DFT results

TM gives ZrV3C2N2 (space group Pmmm) a near-Fermi-level density of states (DOS, window half-width ≈ 0.2 eV) of 0.586 states/eV per atom.
DFT-HSE06 predicts that YNiHgSn2 (space group I-4m2) has a near-Fermi-level density of states (DOS, window half-width ≈ 0.2 eV) of 0.203 states/eV per atom.
DFT-PBEsol predicts that Au2Al (space group C2/m) has a near-Fermi-level density of states (DOS, window half-width ≈ 0.2 eV) of 0.248 states/eV per atom.
r2SCAN+SOC gives SrAl2 (space group I41/amd) (on the lattice of SrZn2) a near-Fermi-level density of states (DOS, window half-width ≈ 0.2 eV) of 0.633 states/eV per atom.
DFT (LDA) predicts that PtNi3 (space group R-3m) has a near-Fermi-level density of states (DOS, window half-width ≈ 0.2 eV) of 1.732 states/eV per atom, an avg. Fermi velocity v_F of 2.529 10⁵ m/s, a near-E_F spin polarization of -74.91 % and a maximum site-projected spin moment of 0.672 μ_B.
DFT-PBEsol predicts that RuCu2Ag (space group F-43m) has a near-Fermi-level density of states (DOS, window half-width ≈ 0.2 eV) of 1.232 states/eV per atom, an avg. Fermi velocity v_F of 1.576 10⁵ m/s, a near-E_F spin polarization of -67.98 % and a maximum site-projected spin moment of 1.155 μ_B.
DFT-PBEsol predicts that Au2InPdSb2 (space group R3m) has a near-Fermi-level density of states (DOS, window half-width ≈ 0.2 eV) of 0.488 states/eV per atom.
DFT-r2SCAN predicts that L12 TaCo3 (space group Pm-3m) (+0.75% biaxial strain in the (001) plane) has a near-Fermi-level density of states (DOS, window half-width ≈ 0.2 eV) of 0.700 states/eV per atom, an avg. Fermi velocity v_F of 2.962 10⁵ m/s, an E_strain of 1.797 meV/atom and a mean in-plane stress (negative in compression) of 3.188 GPa.
rMS-RPBEl gives BaCaCu (space group I4mm) a near-Fermi-level density of states (DOS, window half-width ≈ 0.2 eV) of 0.992 states/eV per atom and an avg. Fermi velocity v_F of 3.539 10⁵ m/s.
mBEEF gives Sc2Ag3 (space group I4/mmm) a near-Fermi-level density of states (DOS, window half-width ≈ 0.2 eV) of 0.595 states/eV per atom.
DFT-r2SCAN predicts that Ta2V2C3 (space group R3m) has a near-Fermi-level density of states (DOS, window half-width ≈ 0.2 eV) of 0.427 states/eV per atom.
DFT-r2SCAN predicts that CuAu2Zn (space group I-4m2) has a near-Fermi-level density of states (DOS, window half-width ≈ 0.2 eV) of 0.281 states/eV per atom, an avg. Fermi velocity v_F of 11.90 10⁵ m/s, a directionally averaged bare plasma frequency of 8.305 eV, an unscreened plasma energy in the basal plane of 7.961 eV, a ħω_p,c of 8.954 eV and a (ρλ)_avg over directions of 8.581 10⁻¹⁶ Ω m².
DFT-HSE06 predicts that Cu7Ag (space group Fm-3m) has a near-Fermi-level density of states (DOS, window half-width ≈ 0.2 eV) of 0.252 states/eV per atom.
DFT-PBEsol gives C15 TiCo2 (space group Fd-3m) a near-Fermi-level density of states (DOS, window half-width ≈ 0.2 eV) of 1.381 states/eV per atom.
vdW-DF-C09 predicts that HgRhF6 (space group R-3) has a near-Fermi-level density of states (DOS, window half-width ≈ 0.2 eV) of 0.777 states/eV per atom, a near-E_F spin polarization of -92.11 % and a maximum site-projected spin moment of 0.625 μ_B.
DFT-r2SCAN predicts that Cu2SnO3 (space group Imm2) has a near-Fermi-level density of states (DOS, window half-width ≈ 0.2 eV) of 0.181 states/eV per atom.
WC gives Y2ZrAl6 (space group P6/mmm) (on the lattice of Sc2ZrAl6) a near-Fermi-level density of states (DOS, window half-width ≈ 0.2 eV) of 0.311 states/eV per atom.
DFT-r2SCAN predicts that NbWAl (space group Cmcm) has a near-Fermi-level density of states (DOS, window half-width ≈ 0.2 eV) of 0.369 states/eV per atom, a directionally averaged bare plasma frequency of 4.481 eV and a (ρλ)_avg over directions of 15.53 10⁻¹⁶ Ω m².
DFT-PBEsol gives PbGe9 (space group I-4m2) a near-Fermi-level density of states (DOS, window half-width ≈ 0.2 eV) of 0.090 states/eV per atom, a G_H of 35.33 GPa, a Young's modulus (Voigt–Reuss–Hill average) of 88.52 GPa, an elastic tensor component C11 of 108.7 GPa, an elastic tensor component C12 of 30.43 GPa and an elastic tensor component C13 of 41.04 GPa.
DFT-PBEsol predicts that α-TiAu (+1.6% uniaxial strain along [001]) has a near-Fermi-level density of states (DOS, window half-width ≈ 0.2 eV) of 0.520 states/eV per atom, an avg. Fermi velocity v_F of 4.297 10⁵ m/s, an E_strain of 1.662 meV/atom and a uniaxial normal stress (compression negative) of 1.934 GPa.
rev-vdW-DF2 predicts that TaSnSSe3 (space group P3m1) (+1.5% shear strain between [11-20] and [1-100]) has a near-Fermi-level density of states (DOS, window half-width ≈ 0.2 eV) of 0.380 states/eV per atom, an E_strain of 0.771 meV/atom and a shear stress τ of 0.683 GPa.
DFT (LDA) predicts that Ta3Ni (space group Pm-3n) has a near-Fermi-level density of states (DOS, window half-width ≈ 0.2 eV) of 0.973 states/eV per atom.
DFT-r2SCAN gives BaCuZnGa (space group R3m) a near-Fermi-level density of states (DOS, window half-width ≈ 0.2 eV) of 0.576 states/eV per atom and an avg. Fermi velocity v_F of 4.613 10⁵ m/s.
rSCAN predicts that Ge5Si2C (space group Cmm2) has a near-Fermi-level density of states (DOS, window half-width ≈ 0.2 eV) of 0.056 states/eV per atom.